Simulation summary

When Ca on Ga's site in wurtzite GaN (P63mc) (charge 0, spin 1/2, about Cs symmetry, nucleus: Ga with 4 N at 1.92 to 1.98 Å, 1.98 Å from the atom with the most spin) is calculated with r²SCAN on HSE06 geometries, the e²qQ/h for ⁶⁹Ga is 21.5 MHz and the N↑ − N↓ in the atom's Voronoi cell is -0.006 electrons.

We ran PBEsol on HSE06 geometries on In on Ga's site next to a vacancy of Ga in beta-Ga2O3 (C2/m) (charge -1, spin 1, on the Ga site with 4 O at a mean 1.84 Å and the Ga site with 6 O at a mean 2.00 Å, about Cs symmetry, nucleus: Ga with 6 O at 1.92 to 2.10 Å, 8.52 Å from the atom with the most spin, mean of 2 alike) and found that its e²qQ/h for ⁶⁹Ga is 11.6 MHz and its N↑ − N↓ in the atom's Voronoi cell is -0.005 electrons.